First-principles data

r2SCAN+rVV10 run on H/Si(111) at a coverage of one H on every top-layer Si atom, etch step (*Si)SiH2F + H2O(g) → *SiH + SiH2F(OH)(g) (H2O breaking the last Si-Si back bond), 1.15 nm² cell (remark: its k-points omit Γ, so the gap may be too wide) finished: lowest unoccupied orbital energy ε_LUMO of the slab relative to E_vac (post-step, any volatile product removed) = -3.62 eV